DFT results

Formula, Case, Functional, Remark, Result
CuCl₂(001) facet, "reaction Cu(PMe3)* + 2 Cl* → Cu vacancy + CuCl2(PMe3)(g) at a top Cu atom (originally bonded to 4 Cl), 1.67 nm² cell", rev-vdW-DF2//r²SCAN+rVV10, not checked against measurements; a lower magnetic state may exist; a state may be metastable; its electronic state is in doubt, energy to desorb the etch product 2.40 eV
the Σ51 (117)[1-10] symmetric tilt grain boundary in diamond-cubic C, -, PBEsol, not checked against measurements; a lower structure may exist, EGB 3.454 J m-2
amorphous In-Ga-Zn-O (In:Ga:Zn = 2:1:1), "O atom (bonded to 1 In, 1 Ga and 2 Zn at 1.92 to 2.11 Å), defect-free, quenched sample 1", HSE06 on r²SCAN geometries, such values missed their lab check; a learned potential made the glass, ¹⁷O C_Q 3.04 MHz
oxidation of the Ge–Si bond in Ge(OSiH₃)₃-SiH₃ (a cluster model of native-oxide-covered SiGe) by aqueous H₂O₂, "3 further explicit waters, etchant at 1 mol/L, multistep oxidation", ωB97M-V/SMD//B3LYP-D4, this method missed its lab check; ωB97M-V's barriers for Ge and SiGe are far above those from measured etch rates, gas-phase electronic contribution to the activation free energy at 25 °C 3.4 kJ/mol; implicit solvation contribution to the free energy barrier at 25 °C 14.5 kJ/mol; ZPE correction to the activation free energy at 25 °C 5.4 kJ/mol; thermal enthalpy contribution to the Gibbs free energy of activation at 25 °C -3.3 kJ/mol; −TΔ‡S (25 °C) 58.7 kJ/mol